Simulation summary

## TiN(100) (clean surface), reaction Si2Cl6 → SiCl3* + SiCl3* at a full inhibitor layer of aniline (bound by aniline → C6H6N* + ½ H2; 4.5 per nm²), cell footprint 1.78 nm²
r2SCAN+rVV10 results
remark: not checked against measurements; a higher saddle may lie on the way; other bonds change too; the inhibitors move aside, over an unknown barrier
E_TS relative to the separated reactants: 2.76 eV
transition-state destabilization by the inhibitor (positive if raised), inhibited minus uninhibited surface at their respective best sites: 5.25 eV

## amorphous Si₃N₄ with 4.3 NH₂ and 4.3 NH per 100 Å² of surface, bis(cyclopentadienyl)nickel adsorbed, supercell area 1.16 nm², p_gas = 10 Pa
transition-state theory on rev-vdW-DF2//r2SCAN+rVV10 results
remark: not checked against measurements; one patch of a glass that a learned potential made; the slab has a lower form
log10 of the equilibrium fractional coverage by the intact molecule at 250 °C, ignoring reactions: -7.3